Calculated properties

| Formula | Space group | Method | Result |
|---|---|---|---|
| monoclinic PdCuGa₆ | C2/m | r²SCAN | imaginary part of the interband dielectric function at 0.5 eV 70; imaginary part of the interband dielectric function at 0.75 eV 55; imaginary part of the interband dielectric function at 1 eV 37; imaginary part of the interband dielectric function at 1.25 eV 34; imaginary part of the interband dielectric function at 1.5 eV 34; imaginary part of the interband dielectric function at 2 eV 30 |
| Tl3Ba2USe6 | C2/m | HSE | calculated band-gap energy 1.88 eV |